First-principles data

| formula | method | remark | result |
|---|---|---|---|
| Sb on S's site in free-standing monolayer 1T-PtS2 | HSE06 hybrid DFT | a hybrid suits the metal reservoir poorly; a lower bound, as the guest's own compounds aren't counted; not checked against measurements | formation energy when neutral (Pt-rich, with Sb from solid Sb) 0.69 eV; formation energy when neutral (S-rich, with Sb from solid Sb) 1.41 eV |
| Mg_S in free-standing monolayer 2H-MoS2 | r2SCAN+rVV10 | not checked against measurements | formation energy when neutral (from hcp Mg and α-S) 2.80 eV |
| substitutional Sb on the S site in freestanding GaS monolayer | HSE06 hybrid DFT | a lower bound, as the guest's own compounds aren't counted; not checked against measurements | formation energy when neutral (Ga-rich, with Sb from solid Sb) 1.27 eV; formation energy when neutral (S-rich, with Sb from solid Sb) 2.82 eV |
| h-BN (monolayer, free-standing), defect: Zr_B | r2SCAN+rVV10 | depends on the cell's size; not checked against measurements | formation energy when neutral (from hcp Zr and α-B) 4.08 eV |
| substitutional carbon on the sulfur sublattice of a suspended 2H-WS2 monolayer at 2% compressive biaxial strain | rev-vdW-DF2 | not checked against measurements | formation energy when neutral (from graphite and α-S) 3.66 eV |
| isolated Mo adatom on an unsupported MoSi2N4 monolayer | rev-vdW-DF2 | not checked against measurements | formation energy when neutral (from bcc Mo) 6.49 eV |
| Nb on Se's site in free-standing monolayer 2H-MoSe2 | rev-vdW-DF2 | a lower bound, as the guest's own compounds aren't counted; not checked against measurements | formation energy when neutral (Mo-rich, with Nb from bcc Nb) 3.13 eV; formation energy when neutral (Se-rich, with Nb from bcc Nb) 4.05 eV |
| In adsorbed on free-standing monolayer 1T-ZrS2 | HSE06 hybrid DFT | depends on the cell's size; not checked against measurements | formation energy when neutral (from solid In) 0.22 eV |
| substitutional P at the Se site in a freestanding 2H-WSe2 monolayer under a tensile biaxial strain of 4% | rev-vdW-DF2 | a lower bound, as the guest's own compounds aren't counted; not checked against measurements | formation energy when neutral (W-rich, with P from black P) 0.59 eV; formation energy when neutral (Se-rich, with P from black P) 1.27 eV |
| substitutional defect In_S in an unsupported 1T-HfS2 sheet one monolayer thick | rev-vdW-DF2 | depends on the cell's size; not checked against measurements | formation energy when neutral (from solid In and α-S) 3.49 eV |
| Zn on In's site beside a vacancy of Se in free-standing monolayer InSe | r2SCAN+rVV10 | a lower bound, as the guest's own compounds aren't counted; not checked against measurements | formation energy when neutral (In-rich, with Zn from hcp Zn) 1.75 eV; formation energy when neutral (Se-rich, with Zn from hcp Zn) 1.75 eV |
| OH on S's site in free-standing monolayer PdS2 (pentagonal) | rev-vdW-DF2 | a lower bound, as the guest's own compounds aren't counted; not checked against measurements | formation energy when neutral (S-rich, with O from O2 gas and H from H2 gas) -0.34 eV; formation energy when neutral (Pd-rich, with O from O2 gas and H from H2 gas) -0.63 eV |
| Hf_Mo–H_ad complex in free-standing monolayer 2H-MoTe2 | rev-vdW-DF2 | the same atoms are lower as another defect; a lower bound, as the guest's own compounds aren't counted; not checked against measurements | formation energy when neutral (Mo-rich, with Hf from hcp Hf and H from H2 gas) -0.11 eV; formation energy when neutral (Te-rich, with Hf from hcp Hf and H from H2 gas) -0.64 eV |
| substitutional Se on the S site in a freestanding puckered SnS monolayer | r2SCAN+rVV10 | a lower bound, as the guest's own compounds aren't counted; not checked against measurements | formation energy when neutral (Sn-rich, with Se from solid Se) -0.62 eV; formation energy when neutral (S-rich, with Se from solid Se) 0.15 eV |